{"formula": "N_O defect in amorphous In₂O₃", "case": "former O site (4 × In, originally 2.06, 2.13, 2.21, 2.44 Å), EF at CB edge, vs. 1/2 N₂ and 1/2 O₂", "xc": "DFT (r2SCAN)", "remark": "a learned potential made the glass; not checked against measurements, and a related check on crystals missed; one site in one model", "energy required to form the defect in charge state -1 [eV]": 4.50}